Calculated properties

Calculations on PtCo2Pd [P3m1] with EAM (force field) yield an incompressibility of 218 GPa.

With PBEsol, we obtain for Fe2Ni [Immm] (-1% biaxial strain in the (010) plane) an electronic density of states near the Fermi level (within about 0.2 eV) of 0.866 states/eV per atom, an average v$_{F}$ of 3.027 10⁵ m/s, a spin polarisation in the vicinity of the Fermi level of -42.14 %, a highest spin magnetic moment among all atomic sites of 2.535 μ_B, a strain energy E$_{s}$ of 0.662 meV/atom and an average in-plane normal stress (+ tensile, − compressive) of -0.834 GPa.

With HSE06, we obtain for SrCaNI [No. 187] (P3m1 ordering, 100% unlike pairs) a calculated electronic band gap of 3.06 eV.

Calculations on Ti5Co6Cu [Immm] (-3% uniaxial strain along [001]) with r2SCAN yield a lattice parameter a of 4.061 Å, a lattice constant b of 6.236 Å, a lattice parameter c of 11.68 Å, a volumetric mass density of 7.370 g/cm³, an average nearest-neighbor distance of 2.454 Å and a shortest Ti nearest-neighbour distance of 2.433 Å.

With MACE-MPA-0 (machine-learned potential), we obtain for Ru$_{3}$Ir$_{2}$Cu$_{2}$ [No. 166] an average volume per atom of 13.7 Å³ per atom.

Calculations on Y$_{8}$C$_{2}$BiAs$_{3}$ [No. 38] with r2SCAN yield an electronic density of states near the Fermi level (within about 0.4 eV) of 0.663 states/eV per atom.

With r²SCAN+D3(BJ), we obtain for C$_{12}$H$_{12}$S$_{4}$ [No. 14] (under 6 GPa pressure) a lattice parameter a of 5.804 Å, a lattice constant b of 12.69 Å, a lattice parameter c of 12.46 Å, a volumetric mass density of 2.061 g/cm³, an average nearest-neighbor distance of 1.233 Å and a shortest H nearest-neighbour distance of 1.085 Å.

With HSE06, we obtain for Sn$_{3}$Ge$_{5}$Se$_{8}$ [No. 8] (remark: doubtful: it includes the strain energy of another functional's geometry) a heat of formation of -0.23 eV atom⁻¹.

With r²SCAN+rVV10, we obtain for NiPdIn2 [Pmm2] (+1% biaxial strain in the (001) plane, other dimensions held) an electronic density of states near the Fermi level (within about 0.4 eV) of 0.399 states/eV per atom, a strain energy E$_{s}$ of 3.114 meV/atom and an average in-plane normal stress (+ tensile, − compressive) of 2.943 GPa.

Calculations on LaMnSiN [No. 129] (-3.6% uniaxial deformation along [001]) with LDA yield an average volume per atom of 14.7 Å³ per atom.

With PET-OMat-S (machine-learned potential), we obtain for Au$_{2}$MnF$_{6}$ [No. 12] an average volume per atom of 16.3 Å³ per atom.

With r2SCAN, we obtain for Sr$_{4}$MgSe$_{5}$ [No. 139] an electron effective mass m* of 0.42 m_e.